Calculated properties

## InGaAl₂N₄ (#121), under biaxial strain of +2.4% in the (001) plane
HSE06 results
calculated VBM–CBM gap: 3.1 eV